First-principles data

Q: What does BEEF-vdW give for stannite SnHgCu2S4 (remark: doubtful: it includes the strain energy of another functional's geometry)?
A: The E_f is -0.30 eV atom⁻¹.

Q: What does r2SCAN+D3(BJ)-ATM give for CuScY (I4mm)?
A: The E_f is -0.13 eV atom⁻¹.

Q: What does PBEsol give for Sn3InAg (C2/m)?
A: The E_f is 0.03 eV atom⁻¹.

Q: What does PBEsol give for In6Ti5 (Immm)?
A: The E_f is -0.14 eV atom⁻¹.